## KNiS2 (No. 15), (0 0 1) slab, film thickness 5.1 Å
PBE results
average DOS within approximately ±0.2 eV of the Fermi level: 1.447 states/eV per atom

## CuAl3 (No. 164), (10-10) slab, film thickness 7.2 Å
PBE+D3(BJ) results
average DOS within approximately ±0.2 eV of the Fermi level: 0.305 states/eV per atom

## TaVC (No. 156), (11-20) slab, film thickness 7.5 Å
PBEsol results
average DOS within approximately ±0.2 eV of the Fermi level: 0.786 states/eV per atom

## bcc Fe (No. 229), (0 0 1) slab, film thickness 12.7 Å
PBEsol results
average DOS within approximately ±0.2 eV of the Fermi level: 1.178 states/eV per atom
spin polarisation near the Fermi level: -1.70 %
maximum spin magnetic moment on a single atom: 2.836 Bohr magnetons

## CuSn3O4 (No. 25), atomically thin sheet, layer count 3
LDA results
average DOS within approximately ±0.2 eV of the Fermi level: 0.217 states/eV per atom

## rhombohedral Bi, (0001) slab, film thickness 11.6 Å
PBEsol results
remark: doubtful
average DOS within approximately ±0.2 eV of the Fermi level: 0.102 states/eV per atom

## ordered Ba0.2Sr0.8 (No. 166)
PBEsol results
average DOS within approximately ±0.2 eV of the Fermi level: 1.304 states/eV per atom

## FeB-type HfSi, (1 0 0) slab, film thickness 6.8 Å
LDA results
average DOS within approximately ±0.2 eV of the Fermi level: 0.459 states/eV per atom

## FeSi-type AlPt
revPBE results
remark: doubtful
average DOS within approximately ±0.2 eV of the Fermi level: 0.172 states/eV per atom

## RuPt (No. 187), (11-20) slab, film thickness 8.2 Å
PBEsol results
average DOS within approximately ±0.2 eV of the Fermi level: 1.410 states/eV per atom

## B2NAs (No. 12)
PBEsol results
average DOS within approximately ±0.2 eV of the Fermi level: 0.127 states/eV per atom

## NiS (No. 225), (0 0 1) slab, film thickness 18.6 Å
PBE results
average DOS within approximately ±0.2 eV of the Fermi level: 0.773 states/eV per atom

## ScAu2 (No. 139), (0 0 1) slab, film thickness 13.2 Å
r2SCAN results
average DOS within approximately ±0.2 eV of the Fermi level: 0.693 states/eV per atom

## IrNiSi2 (No. 25)
PBE results
average DOS within approximately ±0.2 eV of the Fermi level: 0.284 states/eV per atom
average v_F: 5.442 10⁵ m/s

## PtCoO2 (No. 166), (11-20) slab, film thickness 7.0 Å
PBEsol results
average DOS within approximately ±0.2 eV of the Fermi level: 0.530 states/eV per atom
spin polarisation near the Fermi level: -28.57 %
maximum spin magnetic moment on a single atom: 1.530 Bohr magnetons

## B2 RhAl (Pm-3m)
PBE results
average DOS within approximately ±0.2 eV of the Fermi level: 0.297 states/eV per atom
average v_F: 5.407 10⁵ m/s

## rock-salt InTe, (0 0 1) slab, film thickness 15.7 Å
PBE results
average DOS within approximately ±0.2 eV of the Fermi level: 0.481 states/eV per atom

## SnCuO2 (P4mm), sheet, 3 layers
PBE+D3+U+SOC results
remark: doubtful
average DOS within approximately ±0.2 eV of the Fermi level: 0.448 states/eV per atom

## RuPdZnPb (P4mm), (110) surface, 4.6 Å film
PBEsol results
remark: doubtful
average DOS within approximately ±0.2 eV of the Fermi level: 0.465 states/eV per atom

## MnFeO2 (I41/amd)
PBEsol results
average DOS within approximately ±0.2 eV of the Fermi level: 0.586 states/eV per atom
spin polarisation near the Fermi level: -55.32 %
maximum spin magnetic moment on a single atom: 4.686 Bohr magnetons

## Cr (Im-3m)
WC results
average DOS within approximately ±0.2 eV of the Fermi level: 0.698 states/eV per atom
average v_F: 5.309 10⁵ m/s

## PtNiGe2 (No. 31), (1 0 0) slab, film thickness 7.2 Å
PBE results
average DOS within approximately ±0.2 eV of the Fermi level: 0.516 states/eV per atom

## ZrTiSi2 (Pmn21)
PBEsol results
average DOS within approximately ±0.2 eV of the Fermi level: 0.304 states/eV per atom

## ScHfSi (No. 194), (11-20) slab, film thickness 4.7 Å
PBEsol results
average DOS within approximately ±0.2 eV of the Fermi level: 1.240 states/eV per atom